DFT results

Compound	Symmetry	Case	Theory	Remark	Result
monoclinic InVO4	C2/m	Zr substituting for V (site 1 of 2), 1 in 4	MS1	doubtful: it includes the strain energy of another functional's geometry	substitution energy -0.30 eV
Ti₂Ta₂AlC₃	P3m1, No. 156	-	hybrid DFT (HSE06)	-	density of states within about 0.4 eV of the Fermi level 0.225 states/eV per atom
Hf4SbAs2P	P-6m2	-	rVV10	-	density of states within about 0.4 eV of the Fermi level 0.302 states/eV per atom
GaAl₆P₂As₅	R3m, No. 160	Si_Al (site 6 of 6), 1 of 18 replaced	hybrid DFT (HSE06)	doubtful: the k-mesh, or the interpolation on it, may be too coarse	theoretical widest gap near the Fermi level 1.597 eV; net spin moment of the cell 1 μB; largest spin moment on one atom 0.093 μB
(100)-oriented Y₅SiSe₄ surface	I4/m, No. 87	t_film = 13.6 Å	hybrid DFT (HSE06)	doubtful: it includes the strain energy of another functional's geometry	surface energy 0.97 J/m2
(001)-oriented VAlF₅ surface	Immm, No. 71	t_film = 3.8 Å	DFT (PBEsol)	doubtful: the cell isn't fully relaxed	magnetic moment 0.43 μB/atom
RuCuAl₄	-	film, in (100) orientation,, approximately 12 Å thick	DFT (PBEsol)	-	work function 4.30 eV
AgAuLiPO₄	I4̄, No. 82	-	vdW-DF3-opt1	doubtful: the cell and its end members may not have kept one structure	energy of mixing from Ag2LiPO4 and Au2LiPO4 in the I-4 structure 2.705 meV/atom